r2SCAN run on Y5Pb4 (space group Cmce), (100)-oriented surface finished: surface energy = 0.9 J/m²
HSE06, as a correction to r²SCAN+rVV10 run on Cu2In2Se3S (space group C2), (110)-oriented surface finished: ionisation energy by HSE06 = 5.68 eV, electron affinity by HSE06 at the most stable face = 4.62 eV
HSE06 run on Ti15RuS32 (space group R-3m) finished: calculated band gap = 0.0 eV
r2SCAN run on KLaSiSe4 (space group P21) finished: net magnetic moment = 0.0 μB per atom
PBEsol run on Y12Cu5In (space group Immm) finished: net magnetic moment = 0.0 μB per atom
HSE06, as a correction to r²SCAN run on SmBiO4 (space group C2/c), (021)-oriented surface (remark: 4f levels left out) finished: electron affinity by HSE06 = 5.08 eV, ionisation energy by HSE06 = 7.32 eV
r2SCAN run on Chevrel phase ErMo6S8 (remark: 4f levels left out) finished: calculated band gap = 0.0 eV [expt.: band gap = 0 eV (Chevrel, a metal, no gap)]
r2SCAN run on NaAgGeO3 (space group P212121) finished: net magnetic moment = 0.0 μB per atom
r2SCAN run on La3PdCu3 (space group Cmcm) finished: volume = 22 Å³ per atom
r²SCAN+rVV10 run on PN5S3F2 (space group R3m), (10-10)-oriented surface finished: surface energy = 0.1 J/m²
HSE06 run on BeZnGe2As4 (space group I-4) finished: net magnetic moment = 0.0 μB per atom
r²SCAN+rVV10 run on Y2Ga3Ge (space group Pmm2) finished: bulk modulus = 88 GPa
r2SCAN run on CaZnOS (space group P63mc) finished: formation energy = -2.1 eV per atom
r²SCAN+D4 run on Th2CI3 (space group C2/m), (100)-oriented surface finished: surface energy = 0.2 J/m²
r2SCAN run on CuHg2BSe4 (space group I-4) finished: bulk modulus = 67 GPa
r²SCANh run on Cu4GaAl3(SO4)8 (space group C2/m) finished: calculated band gap = 4.0 eV
the study of a defect (r²SCAN+rVV10, against HSE06's band edges) run on GeAsSe (space group Pnna), interstitial Fe finished: defect's formation energy in mid-gap, under the growth that favours it = 1.72 eV, interstitial's formation energy in mid-gap, from its element = 1.45 eV
the study of a defect (r²SCAN+rVV10, against HSE06's band edges) run on ordered Hg0.25Zn0.75Se (space group Pmn21), Sn_Se center finished: defect's formation energy in mid-gap, under the growth that favours it = 2.10 eV, defect's formation energy in mid-gap on its cheapest site, under the growth that favours it = 2.10 eV
TASK run on 3R delafossite YCuO2 finished: calculated excess of the least direct gap over the band gap in TASK = 0.08 eV
r²SCAN+rVV10 run on BeGeAs2 (space group I-42d), (112) surface (remark: may be polar) finished: surface energy = 1.2 J/m²
r2SCAN run on Sr2Ca2N3 (space group C2/m) finished: formation energy = -0.7 eV per atom
r2SCAN run on V3SeCl7 (space group P3m1), (11-20)-oriented surface finished: surface energy = 0.5 J/m²
r2SCAN run on CaH(BH4) (space group Pmn21) finished: net magnetic moment = 0.0 μB per atom
r²SCAN+rVV10 run on MoAl12 (space group Im-3) finished: shear modulus = 65 GPa, Young's modulus = 160 GPa
the study of a defect (r²SCAN, against HSE06's band edges) run on In3Ga5O12 (space group Ia-3d), interstitial F finished: defect's formation energy in mid-gap, under the growth that favours it = 2.08 eV, interstitial's formation energy in mid-gap, from its element = -0.75 eV
r²SCAN+rVV10 run on AgMgF3 (space group R-3c) finished: formation energy = -2.8 eV per atom
r2SCAN run on Hf2NbMn8Al (space group P3m1), (01-12)-oriented surface finished: surface energy = 2.1 J/m²
r2SCAN run on Hf3Ir2In3 (space group P-62m) finished: net magnetic moment = 0.0 μB per atom
the study of a defect (r²SCAN, against HSE06's band edges) run on Ca3Ta2O8 (space group I41/a), Ga_i center finished: defect's formation energy in mid-gap, under the growth that favours it = 1.35 eV, interstitial's formation energy in mid-gap, from its element = 1.35 eV
r2SCAN run on Zr2TcAl (space group Fm-3m) finished: density = 6.87 g/cm³, cohesive energy = 5.73 eV/atom, states at Fermi level = 0.488 per eV per atom
r²SCAN+rVV10 run on CaInBr3 (space group Cmcm), (011)-oriented surface finished: surface energy = 0.2 J/m²
DD-r²SCANH with spin-orbit coupling run on Mg3TeO6 (space group R-3) finished: calculated band gap = 7.0 eV